Computed values

| crystal | system | theory | remark | frequency below which phonons carry 50% of the heat [THz] | MFP at the 50% point of the phonon thermal conductivity accumulation function [nm] |
|---|---|---|---|---|---|
| c-boron nitride | O interstitial, neutral, 1e20 defects/cm³, 300 K, relaxation-time approximation | PBEsol (partly with r2SCAN force constants) + T-matrix and Boltzmann transport | the same calculation in r2SCAN missed its lab check; from a small supercell, whose images affect the defect strongly | 8.6 | 160 |
| cubic diamond (carbon) | Y substitutional, neutral, 1 unpaired electron, 1e20 defects/cm³, 300 K, relaxation-time approximation | r2SCAN + T-matrix and Boltzmann transport | this method missed its lab check; leaves out scattering by the defect's spin or reorientation; rough, as a distortion around the defect is nearly unstable | 13 | 97 |